Calculations on PmPo [Fm-3m, No. 225] with r²SCAN+rVV10 yield a formation energy of -1.29 eV/atom.

Calculations on SnGe3Te4 [Pmn21, No. 31] with r²SCAN+rVV10 shifted to the HSE06 gap yield a refractive index at long wavelengths of 6.17, an electronic permittivity of 38.1, a refractive index at 589 nm of 4.64, a birefringence at long wavelengths of 1.446, a birefringence at 589 nm of 3.084 and an onset of direct absorption at 1 per μm of 0.79 eV.

With DFT-r2SCAN, we obtain for SrPt2Sb2 [C2/m] a states at the Fermi level of 0.40 per eV per atom.

With DFT-r2SCAN, we obtain for SrAgZn3 [Cmcm, No. 63] a mean Bader charge (Sr) of 1.40 e, a mean Bader charge (Ag) of -0.70 e and a mean Bader charge (Zn) of -0.23 e.

Calculations on MgTiMoO6 [P42nm, No. 102] with DFT-r2SCAN yield a calculated least direct gap of 1.71 eV.

Calculations on Ra(HF2)2 [Fddd] with DFT-r2SCAN yield a distance to the next valence band of 0.00 eV.

Calculations on Ti12Al3Sn [Pmmm, No. 47] with DFT-r2SCAN yield a states at the Fermi level per eV per atom of its element (Ti 3d) of 1.14, a states at the Fermi level per eV per atom of its element (Al 3p) of 0.36, a states at the Fermi level per eV per atom of its element (Sn 5s) of 0.026 and a states at the Fermi level per eV per atom of its element (Sn 5p) of 0.21.

With DFT-r2SCAN, we obtain for ErNiBC [P4/nmm, No. 129] a mean Bader charge (Er) of 1.82 e, a mean Bader charge (Ni) of -0.14 e, a mean Bader charge (B) of 0.52 e and a mean Bader charge (C) of -2.20 e.

With DFT-r2SCAN, we obtain for Y3AlN [Pm-3m, No. 221] an interband ε2 (3 eV) of 9.5 and an interband ε2 (5 eV) of 5.7.

Calculations on ScPd8 [I4/mmm, No. 139] with DFT-r2SCAN yield a shear modulus of 54.2 GPa, a Young's modulus of 147 GPa, a Poisson ratio of 0.36, a density of 10.8 g/cm³, a hydrostatic bulk modulus of 173 GPa and a universal anisotropy index of 1.5.

With r²SCAN+rVV10, we obtain for TlNdP2S7 [P21/c] a mean Bader charge (Tl) of 0.70 e, a mean Bader charge (Nd) of 1.98 e, a mean Bader charge (P) of 1.63 e and a mean Bader charge (S) of -0.85 e.

With r²SCAN+rVV10, we obtain for BaIn3Bi4 [C2/m, No. 12] a volume of 32.6 Å³/atom.

With DFT-r2SCAN, we obtain for RuIr5Ga4 [P4/mmm, No. 123] an interband ε2 (0.5 eV) of 155, an interband ε2 (0.75 eV) of 73, an interband ε2 (1 eV) of 33, an interband ε2 (1.25 eV) of 22, an interband ε2 (1.5 eV) of 23 and an interband ε2 (2 eV) of 19.

Calculations on rubidium hexafluoroarsenate [R-3, No. 148] with r²SCAN shifted to the HSE06 gap yield a refractive index at long wavelengths of 1.41, an electronic permittivity of 2.00, a refractive index at 589 nm of 1.42, a birefringence at long wavelengths of 0.007, a birefringence at 589 nm of 0.007 and a Abbe number of 110.

Calculations on InTi4Te8 [R-3m, No. 166] with r²SCAN+rVV10 yield a net spin moment (with spin-orbit coupling) of 0.05 μB per formula unit.

With DFT-r2SCAN, we obtain for CaNiRuSi2 [I-4m2, No. 119] (remark: metallic, and in good metals electrons carry most of the heat) an electronic thermal conductivity by Wiedemann Franz at 300 K of 55 W/(m K), a bulk over shear modulus of 1.50, a longitudinal sound speed of 6.61 km/s, a transverse sound speed of 3.93 km/s, a mean sound speed of 4.35 km/s, a Debye temperature of 515 K and a minimum lattice thermal conductivity of 1.3 W/(m K).

Calculations on LaMgIrZn2 [Imm2, No. 44] with DFT-r2SCAN yield a mean Bader charge (La) of 1.48 e, a mean Bader charge (Mg) of 1.50 e, a mean Bader charge (Ir) of -1.88 e and a mean Bader charge (Zn) of -0.56 e.

Calculations on lead dihydride [P4/nmm, No. 129] with r²SCAN+rVV10 yield a nearest neighbours (H–H) of 0.75 Å and a nearest neighbours (Pb–Pb) of 3.36 Å.

Calculations on TlAgCeBr6 [P-31c, No. 163] with r²SCAN+rVV10 yield a calculated least direct gap of 0.49 eV and a calculated band gap with spin-orbit coupling of 0.42 eV.

Calculations on K3ErSi3O8(OH)2 [Pnma] with DFT-r2SCAN yield an electron mass (along b) of 0.46 m_e, an electron mass (along c) of 0.50 m_e and an electron mass (along a) of 0.50 m_e.

With DFT-r2SCAN, we obtain for CsAg2VO4 [I-42m] a mean Bader charge (Cs) of 0.84 e, a mean Bader charge (Ag) of 0.67 e, a mean Bader charge (V) of 2.22 e and a mean Bader charge (O) of -1.10 e.

With r²SCAN+U, we obtain for Li2CrV(P2O7)2 [P1] a magnetisation of 0.23 T.

Calculations on ZrFe4Zn [F-43m, No. 216] with DFT-r2SCAN yield a states at the Fermi level of 1.25 per eV per atom.

Calculations on CaAg3Rh4O12 [Im-3, No. 204] with DFT-r2SCAN yield a Curie temperature of 23 K, a mean field temperature of 34 K, a Curie Weiss temperature of 34 K and a magnon bandwidth of 180 meV.

Calculations on BaCaGa2Al2 [P-3m1, No. 164] with DFT-r2SCAN yield an electrons per atom (filled shells, Ba 5p) of 6.0, a band centre from the Fermi level (filled shells, Ba 5p) of -13.68 eV, an electrons per atom (filled shells, Ga 4s) of 1.2, a band centre from the Fermi level (filled shells, Ga 4s) of -6.45 eV, an electrons per atom (filled shells, Ga 4p) of 2.8 and a band centre from the Fermi level (filled shells, Ga 4p) of -1.95 eV.

With r²SCAN+rVV10, we obtain for CdHfBr6 [P-31c, No. 163] a volume of 30.8 Å³/atom.

With DFT-r2SCAN, we obtain for Hf3O3N2 [Cmc21, No. 36] a calculated band gap of 3.73 eV.

With DFT-r2SCAN, we obtain for Li5AmO5 [C2/m, No. 12] a magnetic moment of 0.00 μB/atom.

With DFT-r2SCAN, we obtain for MnFeAl [Pnma] a formation energy of -0.16 eV/atom.

Calculations on CsCeScS5 [Cmcm, No. 63] with r²SCAN+rVV10 yield an energy above hull of 0.0 meV/atom, a cohesive energy of 4.93 eV/atom and a density of 3.85 g/cm³.

Calculations on Fr2NaSbBr6 [Fm-3m] with r²SCAN+rVV10 yield an electron density of states mass of 1.2 m_e, an effective density of conduction states at 300 K of 3.1e+19 per cm³, a distance to the next conduction band of 0.96 eV, a hole mass of 1.9 m_e, a hole density of states mass of 6.8 m_e and an effective density of valence states at 300 K of 4.4e+20 per cm³.

With DFT-r2SCAN, we obtain for La3Ge2Si2 [C2/m, No. 12] an electrons per atom (filled shells, Ge 4p) of 2.9, a band centre from the Fermi level (filled shells, Ge 4p) of -2.17 eV, an electrons per atom (filled shells, Si 3p) of 2.7 and a band centre from the Fermi level (filled shells, Si 3p) of -3.55 eV.